Simulation summary

Compound; Case; Method; Remark; Result
atomic H adsorbed on bare anatase TiO2(101); coverage 0.86 per nm²; r2SCAN+rVV10; "not checked against measurements; a self-trapped state could be lower; the gap nearly closes, so it's sensitive to the cell and method"; "adsorption energy, negative when adsorption is favourable -2.34 eV; E_ads (vs. ½ H2) 0.00 eV"
ZrCl4 adsorbed on Si(111)-(1×1)-H with monolayer H termination of the top Si atoms; coverage 0.87 per nm², intact; RPBE-D3//r2SCAN+rVV10; not checked against measurements; adsorption energy, negative when adsorption is favourable -0.39 eV
MoOCl4 adsorbed on Si-terminated tetragonal MoSi2(112) precovered with 19.4 Mo per nm²; 1.24 nm² cell; r2SCAN+rVV10//rev-vdW-DF2; "the same calculation in rev-vdW-DF2 missed its lab check on clean surfaces; the surface itself rearranges; the layer rearranges into a lower form than its reference; an adsorbed state may be short-lived; it may split as it lands"; surface binding energy of the adsorbate, E_b (negative if bound) -8.50 eV
MoF6 adsorbate on OH/NH-terminated β-Si3N4(0001) (6.0 OH nm⁻², 6.0 NH nm⁻²); coverage 0.67 per nm², intact; ωB97M-V//r2SCAN+rVV10; "not checked against measurements; the surface is metastable, as it has a lower form; a bond of the surface opens"; adsorption energy, negative when adsorption is favourable -0.62 eV